initially clean Cu(111) with 9.1 Cl atoms added per nm², recoil ejection of Cu from the surface, Cu given 7.485 eV along the outward surface normal, 9 Cu-Cu and 3 Cu-Cl bonds to the rest of the surface, Δz = 1.60 Å below the highest atom, 0.66 nm² cell, 0 K, single run by r²SCAN molecular dynamics => magnetic moment from the spin density inside the Cu's atomic spheres at a simulation time of 10.59 fs 0.00 Bohr magnetons, magnetic moment from the spin density inside the Cu's atomic spheres at a simulation time of 22.43 fs 0.00 Bohr magnetons, magnetic moment from the spin density inside the Cu's atomic spheres at a simulation time of 35.12 fs 0.00 Bohr magnetons, magnetic moment from the spin density inside the Cu's atomic spheres at a simulation time of 45.98 fs 0.00 Bohr magnetons, magnetic moment from the spin density inside the Cu's atomic spheres at a simulation time of 59.4 fs 0.00 Bohr magnetons, magnetic moment from the spin density inside the Cu's atomic spheres at a simulation time of 71.32 fs 0.00 Bohr magnetons